DFT results

* non-crystalline GeSe, reaction Ge-Ge + HF → Ge-F + H-Ge of one molecule with one Ge-Ge bond, one 2.62 Å Ge–Ge bond picked for a low transition state, attacked Ge bonded to 2 Se and 2 Ge, leaving Ge bonded to 1 Se and 2 Ge at 81° and 101° to the bond: r²SCAN+rVV10 (remark: a learned potential made the glass) zero-point vibrational energy correction for the pre-reactive complex with respect to the separated molecule and glass 0.03 eV
* non-crystalline As2Se3, reaction Se-Se + H2O → Se-OH + H-Se of one molecule with one Se-Se bond, scissile homonuclear Se–Se bond of 2.36 Å, picked for low TS energy, attacked Se bound to 1 Se and 1 As, leaving Se bound to 1 Se and 1 As at an angle of 99° to the bond: r²SCAN+rVV10 (remark: a learned potential made the glass) zero-point vibrational energy correction for the pre-reactive complex with respect to the separated molecule and glass 0.05 eV, ΔE_ZPE for the reaction (starting from the free gas and the empty glass) -0.01 eV